Simulation summary

Ba$_2$F$_8$Sn [C2/m], (20-1) surface plane, F-terminated, with F and Ba beneath by r2SCAN -> change in distance of the outermost F atoms from the slab midplane on relaxation 0.07 Å
bismuthinite (Bi2S3) [Pnma], (101) surface, ending in S over S by r²SCAN+rVV10 -> change in distance of the outermost S atoms from the slab midplane on relaxation -1.10 Å
RuSn$_2$ [I4/mcm], (110) surface plane, terminated by a half-occupied layer of Sn, with Sn beneath by r2SCAN -> change in distance of the outermost Sn atoms from the slab midplane on relaxation -0.14 Å
Ge3As2Te6 [R-3m], (0001) surface, ending in Te over As by r²SCAN+rVV10 -> change in distance of the outermost Te atoms from the slab midplane on relaxation 0.00 Å
As$_4$CdSi$_2$Zn [I-4], (100) surface plane, As-terminated, with As and CdZnSi$_2$ beneath by r2SCAN -> change in distance of the outermost As atoms from the slab midplane on relaxation -0.01 Å
Sr6Ge5N2 [Pmmn], (010) surface, ending in Ge over Sr, Sr, Ge and N by r2SCAN -> change in distance of the outermost Ge atoms from the slab midplane on relaxation -0.27 Å
pre-perovskite PbTiO3 [I4/m], (001) surface, ending in PbTiO3 over PbTiO3 by r2SCAN -> change in distance of the outermost Pb atoms from the slab midplane on relaxation -0.15 Å, change in distance of the outermost Ti atoms from the slab midplane on relaxation -0.13 Å
cubic strontium disilicide, (110) surface plane, terminated by a half-occupied layer of Sr, with SrSi$_2$ beneath by r2SCAN -> change in distance of the outermost Sr atoms from the slab midplane on relaxation -0.32 Å
Cs$_2$H$_4$Pd [P4$_2$/mnm], (100) surface plane, H-terminated, with Cs$_2$PdH$_2$ beneath by r²SCAN+rVV10 -> change in distance of the outermost H atoms from the slab midplane on relaxation -0.14 Å
BaCaSi [Pnma], (100) surface, ending in Ba over Ca by r2SCAN -> change in distance of the outermost Ba atoms from the slab midplane on relaxation -0.19 Å
SrCaMn2O6 [Pmc21], (010) surface, ending in 2 O over O by r²SCAN+U -> change in distance of the outermost O atoms from the slab midplane on relaxation -0.19 Å
GaPdY$_2$ [P2$_1$/m], (100) surface plane, Ga-terminated, with Y beneath by r2SCAN -> change in distance of the outermost Ga atoms from the slab midplane on relaxation -0.19 Å
tin ditelluride (SnTe$_2$) [Pbca], (001) surface plane, Te-terminated, with Sn beneath by r²SCAN+rVV10 -> change in distance of the outermost Te atoms from the slab midplane on relaxation -0.08 Å
strontium peroxide (SrO$_2$) [C2/c], (10-1) surface plane, O-terminated, with Sr beneath by r2SCAN -> change in distance of the outermost O atoms from the slab midplane on relaxation 0.00 Å
FePt$_2$ [Cmcm], (131) surface plane, FePt$_2$-terminated, with FePt$_2$ beneath by r2SCAN -> change in distance of the outermost Pt atoms from the slab midplane on relaxation 0.00 Å, change in distance of the outermost Fe atoms from the slab midplane on relaxation -0.08 Å
Mg2Ga [P-62c], (10-10) surface, ending in Mg over Mg and 2 Ga by r2SCAN -> change in distance of the outermost Mg atoms from the slab midplane on relaxation -0.04 Å
AgBaFSe [P4/nmm], (101) surface plane, Se-terminated, with AgF beneath by r2SCAN -> change in distance of the outermost Se atoms from the slab midplane on relaxation -0.08 Å
H-type La2Si2O7 [P-1], (010) surface, ending in O over SiO by r2SCAN -> change in distance of the outermost O atoms from the slab midplane on relaxation 0.24 Å
HoK$_3$O$_8$P$_2$ [P2$_1$/m], (100) surface plane, terminated by a half-occupied layer of K, with O beneath by r2SCAN -> change in distance of the outermost K atoms from the slab midplane on relaxation -0.22 Å
AlFeO$_4$Zn [Imma], (110) surface plane, terminated by a half-occupied layer of Zn, with FeAlO$_4$ beneath by r²SCAN+U -> change in distance of the outermost Zn atoms from the slab midplane on relaxation -0.71 Å
AlIr$_3$Y$_2$ [R-3m], (0001) surface plane, terminated by a half-occupied layer of Al, with Y beneath by r2SCAN -> change in distance of the outermost Al atoms from the slab midplane on relaxation -0.14 Å
BaInNbO$_5$ [C2/c], (100) surface plane, O-terminated, with O and BaInNbO beneath by r2SCAN -> change in distance of the outermost O atoms from the slab midplane on relaxation -0.51 Å
C$_{17}$H$_9$Cl$_2$NO$_3$Pb [P-1], (100) surface plane, H-terminated, with Cl beneath by r²SCAN+rVV10 -> change in distance of the outermost H atoms from the slab midplane on relaxation -0.33 Å
CuSi$_4$Zr$_2$ [Cmcm], (001) surface plane, CuSi4Zr2-terminated, with CuSi4Zr2 beneath by r2SCAN -> change in distance of the outermost Zr atoms from the slab midplane on relaxation -0.08 Å, change in distance of the outermost Cu atoms from the slab midplane on relaxation -0.06 Å